Simulation summary

At the transition-state theory on r²SCAN+rVV10 level, the reaction Si-C + CH3OH → Si-OCH3 + H-C of one molecule with one Si-C bond in amorphous organosilicate dielectric (SiCOH) with a CH₂ bridge fraction of 0.25 (model composition Si₃₂C₁₆O₄₈H₃₂) (one bond selected for low ETS, r = 1.86 Å, θ(Si–C–X) = 108°/111°/114°, nearest neighbors of attacked Si: 3 O and 1 C, of leaving C: 2 H and 2 Si) (remark: not checked against measurements; the glass is a bond-switching model; no tunnelling or back reaction) shows a log10 of the prefactor in s⁻¹ (including the zero-point term, 25 °C) of 14.8, a log10 of the rate constant in s⁻¹ (once the molecule is beside the bond, 400 °C) of -0.9, a log10 of the rate per bond in s⁻¹ (in equilibrium with the gas at 1 bar, 400 °C) of -6.1, a log10 of the prefactor in s⁻¹ (including the zero-point term, 400 °C) of 13.5, a log10 of the rate constant in s⁻¹ (once the molecule is beside the bond, 900 °C) of 4.9 and a log10 of the rate per bond in s⁻¹ (in equilibrium with the gas at 1 bar, 900 °C) of -1.4. At the r²SCAN+rVV10 level, the reaction Ge-O-H* + SiH3(NiPr2) → Ge-O-SiH3* + HNiPr2 (next cycle's ligand exchange; following O-H* + GeCl4 → O-GeCl3* + HCl and then O-GeCl3* + H2O → O-GeCl2(OH)* + HCl and then O-GeCl2(OH)* + H2O → O-GeCl(OH)2* + HCl and then O-GeCl(OH)2* + H2O → O-Ge(OH)3* + HCl; the grafted Ge is bonded to one O of the surface) on OH-terminated α-cristobalite SiO₂(101) with 4.9 OH nm⁻² as single silanols (1.63 nm² surface cell) (remark: the saddle covers only a later part of the step) shows a change in the cell's outward dipole (at the transition state, from the surface before the step) of 0.29 e Å.